Simulation summary

At the HSE06+D3 level, Cd2Al2Se5 (P-3m1) shows a calculated energy gap of 1.34 eV.
At the DFT (PBEsol) level, BaMg2As2 (I4/mmm) (on the lattice of BaMg2P2) shows a calculated energy gap of 0.25 eV.
According to HSE06 hybrid DFT, RbPS3 (Immm) has a calculated energy gap of 2.73 eV.
At the HISS+SOC level, InGaAl2P2Sb2 (Pm) shows a calculated energy gap of 1.07 eV.
According to HSE06 hybrid DFT, Cr2Mn3Al (P4/mmm) has a calculated energy gap of 0.00 eV.
According to HSE06 hybrid DFT, LaLuZrGa2 (I-4m2) (at 2 GPa) has a calculated energy gap of 0.00 eV.
At the HSE06 hybrid DFT level, Zn2Al7 (P-31m) shows a calculated energy gap of 0.00 eV.
At the r2SCAN meta-GGA level, Ca2PdAu (Fm-3m) shows a calculated energy gap of 0.00 eV.
At the GLLB-SC level, ordered Cs0.5K0.5Br (R-3m) (at 3 GPa) shows a calculated energy gap of 8.54 eV.
According to HSEsol, K2NiF4-type Rb2ZnF4 (I4/mmm) has a calculated energy gap of 6.56 eV.
At the r2SCAN meta-GGA level, Ag8B3C (Pm-3m) shows a calculated energy gap of 0.00 eV.
At the HSE06 hybrid DFT level, stannite-type Cu2HgSiTe4 (+0.8% uniaxial strain along [100]) shows a calculated energy gap of 0.81 eV.
At the r2SCAN meta-GGA level, Ga7N2P2As3 (R3m) (-0.75% biaxial strain in the (0001) plane) shows a calculated energy gap of 0.00 eV.
According to HSEsol, SbOBr (P4/nmm) has a calculated energy gap of 2.27 eV.
According to HSE06 hybrid DFT, Ti3Nb (Cmcm) has a calculated energy gap of 0.00 eV. As measured, Ti3Nb (phase not stated) has a band gap of 0 eV (a metal, no gap).
At the MS2 level, TlCuTe (P4/nmm) shows a calculated energy gap of 0.00 eV.
At the HSE06 hybrid DFT level, V5Pt (Cmmm) (on the lattice of V5Ni) shows a calculated energy gap of 0.00 eV.
At the HISS+SOC level, GaAlIn2Sb4 (Cm) shows a calculated energy gap of 0.82 eV.
At the vdW-DF2 level, LaAgOSe (P4/nmm) shows a calculated energy gap of 1.05 eV.
According to RS-DDH, MoN2 (P63/mmc) (+2.4% uniaxial strain along [1-100], other dimensions held) has a calculated energy gap of 1.31 eV.
According to HSE06 hybrid DFT, NaLiIn2Te4 (I-4) (+1.5% shear strain between [001] and [100]) has a calculated energy gap of 2.16 eV.
According to r2SCAN+rVV10, CdHg4Se3Te2 (Imm2) (+1.6% biaxial strain in the (001) plane) has a calculated energy gap of 0.00 eV.
According to HSE06 hybrid DFT, Ag5Cu (P4/mmm) has a calculated energy gap of 0.00 eV.
At the HSE06 hybrid DFT level, NaAlAsH (P63mc) (+2% uniaxial strain along [11-20]) shows a calculated energy gap of 2.61 eV.
At the HSE06 hybrid DFT level, ordered Sn0.4Si0.4Ge0.2 (Cm) shows a calculated energy gap of 0.57 eV.
According to DFT-LDA, Ga6AlAsSb6 (Imm2) (remark: doubtful: the gap is so narrow that the bands may be crossed or inverted) has a calculated energy gap of 0.02 eV.
At the r2SCAN+rVV10 level, Lu2BiAsO8 (C2) (+1.2% biaxial strain in the (001) plane) (remark: doubtful: the cells may differ in a second way, such as a distortion that only some of them made, so their differences needn't come from the stated change) shows a calculated energy gap of 1.91 eV.
According to HSE06 hybrid DFT, Mg2LaNbO6 (I4/m) has a calculated energy gap of 2.75 eV.
At the HSEsol level, TaVCrRu (P4mm) shows a calculated energy gap of 0.00 eV.
According to HSE06 hybrid DFT, CsAgSeF6 (P312) (on the lattice of CsKSeF6) has a calculated energy gap of 5.37 eV.
At the HISS level, MoSeTe (P-3m1) (on the lattice of ZrSeTe) shows a calculated energy gap of 0.00 eV.
At the HSE06 hybrid DFT level, CuPt7Ge2 (Cm) shows a calculated energy gap of 0.00 eV.